DFT results

crystal, symmetry, case, method, result
orthorhombic CrNbZrN3, "Imm2, #44", -1.5% biaxial strain in the (001) plane, PBEsol, maximum first-shell bond length around niobium 2.262 angstrom; ε_⊥ (normal to the (001) plane) 1.299 %
monoclinic W2NbTaO8, "Pm, #6", +3% uniaxial strain along [001], r²SCAN, maximum first-shell bond length around niobium 2.080 angstrom; mean strain normal to the load axis -1.232 %
monoclinic VNb2Ta3N6, "Pm, #6", -2% biaxial strain in the (100) plane, PBE, maximum first-shell bond length around niobium 2.309 angstrom; ε_⊥ (normal to the (100) plane) 1.235 %
orthorhombic Nb3TaC2N2, "Pmm2, #25", +1% biaxial strain in the (001) plane, r²SCAN, maximum first-shell bond length around niobium 2.274 angstrom; ε_⊥ (normal to the (001) plane) -0.543 %
monoclinic Ni2NbZr, "Pm, #6", -1.2% uniaxial strain along [010], r²SCAN, maximum first-shell bond length around niobium 2.788 angstrom; mean strain normal to the load axis 0.514 %
Nb3V2CN4, Amm2, +1.5% biaxial strain in the (010) plane, r²SCAN, maximum first-shell bond length around niobium 2.246 angstrom; ε_⊥ (normal to the (010) plane) -0.912 %
ZrTaNbN3, Imm2, -, PBE, maximum first-shell bond length around niobium 2.318 angstrom
orthorhombic Nb2TaHfC4, "Cmmm, #65", -, r²SCAN, maximum first-shell bond length around niobium 2.258 angstrom